First-principles data

Within DFT-PBEsol, NaAgPtH4 (sodium silver platinum hydride) (I-4m2, no. 119) is found to have a volume of 11.2 Å³/atom.